According to r2SCAN meta-GGA, an O atom (bonded to 2 In and 3 Zn; 3.04 Å from the defect) at an O vacancy holding two H (charge 0; as two H on metals; the missing O was bonded to 2 In and 1 Zn; nearest metals Zn at 1.9 Å, In at 2.0 Å, In at 2.1 Å, In at 3.1 Å and In at 3.4 Å) in amorphous indium zinc oxide with an atomic In:Zn ratio of 1:1 (remark: not checked against measurements; a learned potential made the glass; includes a lasting rearrangement of the glass; with the core hole its sign may differ) has an O 1s binding energy shift in the initial-state approximation, relative to the O mean in the pristine film of 0.05 eV and an initial-state O 1s core-level shift (CLS) from the same atom's binding energy in the pristine structure of 0.01 eV.
According to LAK, orthorhombic OsLa3 (Pnma) (r2SCAN-relaxed structure, c < a < b) has a ballistic conductance per unit area across the (001) plane of 0.180 ×10¹⁵ S/m², a ballistic conductance per unit area across the (100) plane of 0.209 ×10¹⁵ S/m², a ballistic conductance per unit area across the (010) plane of 0.239 ×10¹⁵ S/m², a ballistic conductance per unit area across the (110) plane of 0.222 ×10¹⁵ S/m², a ballistic conductance per unit area across the (101) plane of 0.196 ×10¹⁵ S/m² and a ballistic conductance per unit area across the (011) plane of 0.209 ×10¹⁵ S/m².
According to PBEsol ΔSCF on r2SCAN geometries, a carbon vacancy adjacent to the hydrogen interstitial (V_{C}–H_{i}) in 4H-SiC (4H polytype, charge +3, on the C site with 4 Si at 1.89 Å, atom: Si with 3 C at 1.82 Å, 2.2 Å from the defect) (remark: such values missed their lab check; the frozen core may make Si's shifts 10 to 20% too large) has a ΔEB(Si 2p) relative to the same site in the perfect lattice of 1.59 eV and a Si 2p BE shift referenced to the mean over Si sites in the pristine host of 1.61 eV.
At the LC-ωPBE-D3(BJ)/SMD//B3LYP-D4 level, the breaking of the germanium–germanium bond in GeH2(GeH3)-GeH3 (a molecular model of germanium) by NH3-assisted reaction with liquid water (reactants plus 3 explicit H2O, etchant conc. 1 M, direct non-adduct route) (remark: this method missed its lab check; ωB97M-V's barriers for Ge and SiGe are far above those from measured etch rates) shows an overall free-energy barrier ΔG‡ (25 °C, largest climb from the reactants or any earlier minimum) of 145.5 kJ mol⁻¹ and a log10 of the pseudo-first-order Eyring rate constant per bond in s⁻¹ at 25 °C and 1 mol/L etchant of -12.7.
According to r2SCAN on r2SCAN+rVV10 geometries, a Hf atom (in Cl3Hf; bonded to 3 Cl, and to 3 O of the surface) of the adsorbed product of the step O-H* + HfCl4 → O-HfCl3* + HCl on hydroxylated monoclinic ZrO2(001) surface (7.5 bridging OH/nm²) (adsorbed at a surface density of 0.93 × 10¹⁴ per cm²) (remark: the product may have lower forms) has a ground-state QTAIM charge of Hf of 2.52 e, a QTAIM charge of Hf in the presence of the core hole, including the hole's charge of 2.59 e and a number of electrons gained by the adsorbate on core-hole formation from Bader analysis, which overestimates the charge transfer of 0.40.
At the ωB97M-V//r2SCAN+rVV10 level, the reaction AlI* + 2 F* → Al vacancy + AlF2I(g) at a top Al atom (originally bonded to 3 O and 3 F) on fluorinated α-phase Al2O3(0001) with 15.3 F per square nanometre (simulation cell with a 1.37 nm² cross-section parallel to the surface) (remark: not checked against measurements) shows a desorption energy (E_des) of the etch product of 3.21 eV.
According to r2SCAN+rVV10, a substrate-free Hf0.5Zr0.5O2 film 8 cation layers thick, cut parallel to the (001) plane of the monoclinic P21/c crystal (Hf and Zr ordered in alternating planes, 2 × (O → 2 F) per face per 27 Å² surface cell) (remark: not checked against measurements) has an effective co-ordination number of cation layer 1, counting inwards from the face whose vacuum level is higher of 6.5, an effective co-ordination number of cation layer 2, counting inwards from the face whose vacuum level is higher of 6.8, an effective co-ordination number of cation layer 3, counting inwards from the face whose vacuum level is higher of 6.8, an effective co-ordination number of cation layer 4, counting inwards from the face whose vacuum level is higher of 6.8, an effective co-ordination number of cation layer 5, counting inwards from the face whose vacuum level is higher of 6.8 and an effective co-ordination number of cation layer 6, counting inwards from the face whose vacuum level is higher of 6.8.
According to PBEsol + non-self-consistent spin-orbit coupling on rescaled r2SCAN geometries, a free-standing 0.59 nm diameter [100] nanowire of RhSi (P213) (10 atoms per repeat, as Rh5Si5, 300 K, current along the wire) (remark: not checked against measurements; partly reconstructed from the ideal cut) has a ballistic conductance at -0.2 eV relative to the Fermi level of 1.33 G₀, a ballistic conductance at -0.1 eV relative to the Fermi level of 1.01 G₀, a ballistic conductance at +0.1 eV relative to the Fermi level of 1.00 G₀ and a ballistic conductance at +0.2 eV relative to the Fermi level of 1.01 G₀.
According to r2SCAN+rVV10, wz-GaN with a cation-site Gd concentration of 33.3% (film orientation (0001), 0% biaxial strain, Ga32Gd16N48 simulation cell, one quasi-random structure) (remark: not checked against measurements) has a low-frequency dielectric constant for E ⊥ c, clamped cell of 11.98 and a low-frequency dielectric constant for E ∥ c, clamped cell of 15.00.
At the DD-r2SCAN level, Au on Si's site next to interstitial H in diamond cubic Si (Fd-3m) (net spin 1 μB at charge -1 and 0 μB at charge -2) shows a charge-state transition level (1-/2-) referenced to the VBM of 1.02 eV and a charge-state transition level (1-/2-) under the CBM of 0.13 eV.
At the r2SCAN meta-GGA level, an O atom (bonded to 3 Ga; 3.57 Å from the defect) at an O vacancy holding one H (charge -1; as H on metal; the missing O was bonded to 2 Ga and 1 Zn; nearest metals Ga at 1.2 Å, Ga at 1.8 Å, Zn at 2.5 Å, Ga at 3.3 Å and Ga at 3.3 Å) in amorphous gallium zinc oxide with an atomic Ga:Zn ratio of 5:1 (remark: not checked against measurements; a learned potential made the glass; metals trap two of the electrons, and in HSE06 such forms are almost never as stable as charge +1; without the cell's charged background, about 0.2 eV higher per unit of positive charge; with the core hole its sign may differ) shows an O 1s binding energy shift in the initial-state approximation, relative to the O mean in the pristine film of -0.19 eV and an initial-state O 1s core-level shift (CLS) from the same atom's binding energy in the pristine structure of -0.07 eV.
At the r2SCAN meta-GGA level, an In atom (bonded to 5 O at 2.11 to 2.19 Å) in amorphous indium zinc oxide with an atomic In:Zn ratio of 2:1 (quenched sample no. 2, free of defects) (remark: such values missed their lab check, which had only other elements; a learned potential made the glass; the sign means little, as η is near 1) shows a ¹¹⁵In nuclear quadrupole coupling constant (C_Q) of 51 MHz and a quadrupole asymmetry parameter η of 0.95.
At the r2SCAN on r2SCAN+rVV10 geometries level, one HCl molecule in organosilicate glass (SiCOH) with one methyl group to each Si (modelled as Si22C22O33H66) (at one cell's bottleneck, centred 1.44 Å from the nearest atom of the undisturbed glass, closest contact H to O 1.96 Å) (remark: not checked against measurements; the glass is a bond-switching model; a lower path may be missing; the top is approximate, as no saddle converged) shows a permeation energy barrier ΔE_perm (top of the easiest pathway through the glass, with the free gas as zero) of 0.24 eV and a bottleneck energy of the easiest diffusion path through the glass, relative to the most stable site of 0.52 eV.
At the HSE06 hybrid DFT level, a strontium dopant on a tungsten site (SrW) in tungstenite (WS2) (P63/mmc) shows a r_min(Sr–S), charge state q = 0 of 2.62 Å and a displacement of Sr from the lattice site in charge state 0 of 0.27 Å.
At the rev-vdW-DF2//r2SCAN+rVV10 level, the reaction C2H5* → C2H5(g) (desorption of a radical) at a surface Al atom on H-terminated AlN(0001) apart from the reaction site (three out of four top-layer atoms carry H, as does an Al next to the site, 1.00 nm² simulation cell) (remark: not checked against measurements) shows an energy cost of desorption of 3.68 eV.
According to transition-state theory on optB88-vdW//r2SCAN+rVV10, bis(ethylcyclopentadienyl)ruthenium adsorbed on a full inhibitor layer of dichlorodimethylsilane (bound by SiMe2Cl2 → SiC2H6Cl* + Cl*; 1.7 per nm²) on bare TiN(100) surface (cell footprint 1.78 nm²) (remark: not checked against measurements; with estimated vibrations) has an Arrhenius E_des for intact molecular desorption at 250 °C of 1.05 eV, a base-10 logarithm of the rate constant for desorption of the intact molecule in s⁻¹ at 150 °C of 5.7, a base-10 logarithm of the rate constant for desorption of the intact molecule in s⁻¹ at 250 °C of 8.1 and a base-10 logarithm of the rate constant for desorption of the intact molecule in s⁻¹ at 350 °C of 9.8.